First-principles data

r2SCAN+rVV10 gives monoclinic MgGeI4 (C2/m) a m_h* (12° from c) of 0.62 m0, a b-axis hole effective mass of 1.3 m0 and a hole effective mass at 12 degrees from the direction perpendicular to the bc plane of 1.3 m0.

r2SCAN+rVV10 gives monoclinic C8H14O10S2 (P21) a hole effective mass along a of 3.2 m0 and a b-axis hole effective mass of 8.5 m0.

r2SCAN+rVV10 predicts that monoclinic C6H12N4O6 (P21/c) has a hole effective mass at 16 degrees from the direction perpendicular to the bc plane of 10 m0 and a b-axis hole effective mass of 11 m0.

r2SCAN+rVV10 predicts that orthorhombic Cs2MoSe4 (Pnma) has a b-axis hole effective mass of 0.88 m0, an effective mass of holes in the c direction of 1.7 m0 and a hole effective mass along a of 6.9 m0.

r2SCAN meta-GGA gives orthorhombic AgF3 (Pnma) an effective mass of holes in the c direction of 0.44 m0, a hole effective mass along a of 0.69 m0 and a b-axis hole effective mass of 0.81 m0.

r2SCAN meta-GGA predicts that dissakisite CaLaMgAl2Si3O12(OH) has a b-axis hole effective mass of 7.2 m0 and a hole mass 12° off the a-axis of 23 m0.

r2SCAN+rVV10 predicts that tetragonal RbGdSe4 (P4/nbm) has a hole eff. mass (ab plane) of 0.35 m0.

r2SCAN meta-GGA predicts that trigonal CsPtIO6 (P312) has a hole eff. mass (ab plane) of 11 m0 and an effective mass of holes in the c direction of 41 m0.

r2SCAN+rVV10 predicts that monoclinic Tl(NH3)2F (C2/c) has a b-axis hole effective mass of 0.80 m0, a hole effective mass at 12 degrees from the direction perpendicular to the bc plane of 1.5 m0 and a m_h* (12° from c) of 6.0 m0.

r2SCAN meta-GGA predicts that rhombohedral Sr4HgSn2 (R-3m) has a hole eff. mass (ab plane) of 0.50 m0 and an effective mass of holes in the c direction of 0.16 m0.

r2SCAN+rVV10 gives rhombohedral AsI3 (R-3) a hole eff. mass (ab plane) of 1.7 m0 and an effective mass of holes in the c direction of 2.5 m0.

r2SCAN+rVV10 gives monoclinic C19H15NOS2 (P21) a m_h* (2° from c) of 7.6 m0 and a b-axis hole effective mass of 11 m0.

r2SCAN+U predicts that orthorhombic FeCm3O6 (Cmc21) has a hole effective mass along a of 4.7 m0 and an effective mass of holes in the c direction of 11 m0.

r2SCAN+rVV10 predicts that trigonal Mg3BiSb (P3m1) has a hole eff. mass (ab plane) of 1.1 m0 and an effective mass of holes in the c direction of 0.10 m0.

r2SCAN meta-GGA predicts that LiLaBiH (P4/nmm) has a hole eff. mass (ab plane) of 0.53 m0 and an effective mass of holes in the c direction of 0.16 m0.

r2SCAN+rVV10 gives SnIBr (P3m1) a hole eff. mass (ab plane) of 1.2 m0 and an effective mass of holes in the c direction of 0.76 m0.